Simulation summary

Task: estimate the DD-PBE0 on HSE06 geometries result for a C–H defect pair (C_O–Hᵢ) in monoclinic ordered Hf₀.₅Zr₀.₅O₂ [Pc] (polar orthorhombic phase, Hf and Zr in alternate (001) planes, charge 0, spin 1/2, on the O site with 2 Hf and 1 Zr at a mean 2.11 Å, about C1 symmetry) (remark: this charge is never the stable one).
Answer: net spin magnetization summed over all C sites 0.65 electrons, net spin magnetization summed over all H sites 0.06 electrons, net spin magnetization summed over all Hf sites 0.07 electrons, net spin magnetization summed over all O sites 0.17 electrons and net spin magnetization summed over all Zr sites 0.05 electrons

Q: What does ωB97M-V//ωB97X-D3(BJ) give for the gas-phase dissociative electron attachment e⁻ + SiMe2(OH)2 → SiMe(OH)2 + CH3⁻ (remark: not checked against measurements)?
A: The thermodynamic energy threshold E_thr at 0 K is 4.07 eV.

Task: estimate the PBEsol ΔSCF on r2SCAN+rVV10 geometries result for an O atom (in Cl2HOSi; bonded to H and Si; accepting an H bond from O, donating an H bond to O) of the adsorbed product of the step O-SiCl3* + H2O → O-SiCl2(OH)* + HCl (earlier: SiCl4 binds at O-H and loses Cl as HCl) on (101)-oriented α-cristobalite SiO₂ with a single-silanol surface concentration of 4.9 × 10¹⁴ cm⁻² (coverage 0.61 per nm²) (remark: its lab check passed, but had no case like this; the product may have lower forms).
Answer: O 1s XPS peak position on a binding-energy scale zeroed at the adsorbate-free surface's vacuum level and calibrated with one measured line 538.50 eV and O 1s chemical shift referenced to the substrate's own O 1s line 0.56 eV

Q: What does r2SCAN+rVV10 give for a Cl atom (in Cl3MoO; bonded to Mo, and to Ti of the surface) of reacted MoOCl4 (split into Cl3MoO (on O and Ti) and Cl (on Ti)) on pristine (101) facet of anatase TiO₂ (coverage 0.86 per nm²) (remark: other products may be lower)?
A: The bond distance R(Cl–Mo) is 2.50 Å, the interatomic distance of the Cl-Ti bond (adsorbate to substrate) is 2.57 Å and the height h above the top non-H atom of the adsorbate-free slab is 1.6 Å.

Task: estimate the rev-vdW-DF2 result for an adlayer of hfac on Cu(111) (1.41 nm² cell, hfac: hexafluoroacetylacetonate).
Answer: work function at a coverage of 0.7 per nm² 4.94 eV, mean net charge per adsorbate from Bader analysis, coverage 0.7 per nm² -0.90 e, work function at a coverage of 2.1 per nm² 5.23 eV, mean net charge per adsorbate from Bader analysis, coverage 2.1 per nm² -0.81 e, work function at a coverage of 2.8 per nm² 5.16 eV and mean net charge per adsorbate from Bader analysis, coverage 2.8 per nm² -0.80 e

Q: What does LAK on r2SCAN geometries give for an O atom (bonded to 3 In and 1 Ga at 1.85 to 2.46 Å) in amorphous In-Ga-Zn oxide (In:Ga:Zn = 3:2:1) (defect-free, quenched sample 1) (remark: such values missed their lab check; a learned potential made the glass)?
A: The ¹⁷O quadrupole coupling C_Q (eQV_zz/h) is 3.00 MHz.

Q: What does r²SCAN give for N_O in low-density a-InGaZnO₄ (4.75 g/cm³) (remark: a learned potential made the glass; not checked against measurements, and a related check on crystals missed)?
A: The standard deviation over sites of the reaction energy for filling the O vacancy from ½N₂ (charge 0 when empty, -1 when filled, Fermi level at the CBM) is 0.62 eV.

Task: estimate the r²SCAN result for interstitial H in amorphous In-Ga-Zn oxide (In:Ga:Zn = 3:1:2) (charge -1, with H bonded to Zn at 1.64 Å, Zn at 1.79 Å, and 2.77 Å from the nearest O) (remark: a learned potential made the glass; this method's wavenumbers just missed their lab check).
Answer: highest harmonic vibrational frequency of H 1487 cm^-1 and QB(H) -0.42 e

Q: What does RPBE give for an interstitial fluorine impurity at a Σ5 [001](210) symmetric tilt boundary in RuAl (CsCl structure) (0.84 solute atoms per nm²) (remark: not checked against measurements)?
A: The segregation energy from the same sort of site in bulk RuAl (negative if bound) at the most stable site is -1.83 eV.

Task: estimate the PBE0-D3(BJ)//ωB97X-D3(BJ) result for the gas-phase DEA process e⁻ + B(SH) → B + SH⁻ (remark: not checked against measurements).
Answer: thermodynamic energy threshold E_thr at 0 K 1.92 eV

Task: estimate the r²SCAN result for hexagonal aluminum nitride [P6₃mc] (wurtzite structure, in uniaxial strain normal to (0001), lateral lattice held).
Answer: strain energy at 16.5% tensile strain 282.9 meV/atom and strain energy at 18% tensile strain 321.8 meV/atom

Task: estimate the ωB97M-V//r2SCAN+rVV10 result for AlMe3 adsorbed on bare zinc-blende ZnS(110) (coverage 0.82 per nm², intact) (remark: the same calculation in r2SCAN+rVV10 missed its lab check; counts from the monomer, though the vapour can be largely dimers).
Answer: Ead (negative values indicate attraction to the surface) -1.16 eV

Task: estimate the ωB97X-D3(BJ) result for gaseous ZrFCl2 (name: dichlorofluorozirconium).
Answer: charge on the Zr atom from Hirshfeld population analysis (HPA) 0.68 e, charge on the F atom from Hirshfeld population analysis (HPA) -0.26 e, Hirshfeld charge q(Cl) per atom -0.21 e, integrated spin density on the Zr atom (Hirshfeld partitioning) 0.96, integrated spin density on the F atom (Hirshfeld partitioning) 0.01 and Hirshfeld Nα − Nβ for each Cl atom 0.01

Task: estimate the r2SCAN+rVV10 result for one H2O molecule in amorphous Ta2O5 (at one cell's lowest site, centred 2.19 Å from the nearest atom of the undisturbed glass, closest contact H to O 2.04 Å, at rest) (remark: a learned potential made the glass; for the intact gas, which may also react with the glass).
Answer: 7th largest harmonic wavenumber of the guest species with the host immobilized 350 cm^-1, 8th largest harmonic wavenumber of the guest species with the host immobilized 260 cm^-1 and 9th largest harmonic wavenumber of the guest species with the host immobilized 240 cm^-1

Q: What does ωB97X-D3(BJ) give for gas-phase abstraction from ZrCl₄ by atomic hydrogen to form ZrCl₃ and HCl?
A: The Δ‡S at 298 K and 1 bar (doublet PES, referenced to separated reactants) is -71.7 J/(mol K) and the zero-point vibrational energy contribution to the enthalpy of activation from separated reactants along the doublet path is 12.6 kJ/mol.

Q: What does ωB97M-V//ωB97X-D3(BJ) give for the electron-induced heterolysis ZrCl₂(OH) → ZrCl₂⁺ + OH⁻ in the gas phase (remark: not checked against measurements)?
A: The thermodynamic energy threshold E_thr at 0 K is 11.20 eV.

Task: estimate the rev-vdW-DF2//r2SCAN+rVV10 result for the reaction SiH3(g) + H* → SiH4(g) (abstraction by a radical) at a surface Ge atom next to Si on H-passivated Si(001)-(2×1) (2.36 nm² cell) (remark: not checked against measurements).
Answer: energy of reaction between isolated reactants and isolated products -0.86 eV, energy change from separated reactants to products still adsorbed on the surface -1.08 eV and desorption energy E_des (gaseous product) 0.22 eV

Task: estimate the rev-vdW-DF2//r2SCAN+rVV10 result for HfCl4 adsorbed on a full inhibitor layer of benzenethiol (bound by PhSH + OH* → C6H5S* + H2O; 4.2 per nm²) on amorphous HfO₂ film surface with an areal OH density of 6.7/nm² (1.19 nm² cell) (remark: not checked against measurements; includes a rearrangement of the surface; one patch of a glass that a learned potential made).
Answer: E_ads of the molecule (negative = bound) -0.30 eV

Q: What does r2SCAN+rVV10 give for zinc blende Al0.83Sc0.17N with Y on 8.33% of the cation sites (stress-free, one quasi-random Al36Sc8Y4N48 cell)?
A: The ECN of Al is 4.0, the d_mean(Al), bond length is 1.910 Å, the ECN of Sc is 4.0, the d_mean(Sc), bond length is 2.071 Å, the ECN of Y is 4.0 and the d_mean(Y), bond length is 2.198 Å.

Q: What does r2SCAN+rVV10 give for polar Pca2₁ Hf₀.₅Zr₀.₅O₂ containing Mg on 6.25% of cation sites together with compensating O-site vacancies on 3.12% of O sites ((001) film at 0% biaxial strain, one quasi-random Hf15Zr15Mg2O62 cell)?
A: The mean net Bader charge of Mg is 1.77 e, the mean net Bader charge of Hf is 2.72 e, the mean net Bader charge of Zr is 2.69 e and the mean net Bader charge of O is -1.37 e.

Task: estimate the harmonic transition-state theory on r2SCAN+rVV10//rev-vdW-DF2 result for MoO(CH₃)Cl(ads) → MoO(CH₃)(ads) + Cl(ads) on the Mo(110) surface (remark: the same calculation in rev-vdW-DF2 missed its lab check on barriers).
Answer: log10 of the forward rate coefficient in s⁻¹ at 200 °C 10.7, log10 of the forward rate coefficient in s⁻¹ at 300 °C 11.2, log10 of the forward rate coefficient in s⁻¹ at 400 °C 11.5 and common logarithm of the rate constant of the back reaction in s⁻¹ per site, at 300 °C and unit coverages 6.8

Task: estimate the RPBE result for O at the Ir(111)/α-Al₂O₃(0001) coincidence interface with Al-terminated α-Al₂O₃ (one solute atom per 0.77 nm², matched at 3:1 surface cells, rotated by 30°, Al2O3 strained by -1.1% and -1.1%) (remark: the same calculation in r2SCAN missed its lab check; an idealized interface, with no sites tried inside the Al2O3; the cell's two interfaces act on each other across the thin layer).
Answer: Rice-Wang change in work of separation per solute atom, solute on the Ir fracture surface (negative if embrittling) -2.02 eV

Q: What does ωB97X-D3(BJ) give for the transition state of the gas-phase ligand exchange MoH2Cp2 + SiH2I2 → MoHCp2I + SiH3I (singlet path)?
A: The breaking molybdenum–hydrogen bond distance is 2.21 Å, the MBO of the breaking Mo–H bond is 0.19, the breaking silicon–iodine bond distance is 2.94 Å, the MBO of the breaking Si–I bond is 0.46, the r_Mo–I (forming bond) is 3.48 Å and the Mo–I Mayer bond order (forming bond) is 0.30.

Q: What does transition-state theory on rev-vdW-DF2 on r2SCAN+rVV10 geometries give for one CO2 molecule in amorphous SiO₂ (OH/Si = 1/6, modeled as Si₃₆O₇₅H₆) (remark: not checked against measurements; the glass is a bond-switching model; may hold only below about 10^4 Pa; uncertain by an order of magnitude or more; a real film may be far more permeable; in some cells a lower path may be missing)?
A: The lg P at 25 °C (permeability P in mol/(m·s·Pa), dilute permeant, median over 5 cells) is -25.6.